Computed values

Within r²SCAN+D3(BJ), an isolated sheet of HfSSe in C2/m (1L) is found to have an electron effective mass of 0.36 electron masses.
eta-Ti3N2 in R-3m was studied in DFT (LDA) (remark: doubtful: it includes the strain energy of another functional's geometry), where its formation energy equals -1.90 eV per atom.
Within DFT-r2SCAN, a neutral H interstitial defect (H<sub>i</sub>) in VMnRbBr<sub>6</sub> in P312 (27-atom host supercell, chemical potentials taken from the elemental phases) (remark: doubtful: the reference from which the result counts may be unsound) is found to have a formation energy of 0.40 eV.
The (100) surface of CaB<sub>2</sub>C<sub>2</sub> in I4/mcm (d<sub>slab</sub> = 8.0 Å) was studied in HSE12, where its electron affinity equals 3.00 eV.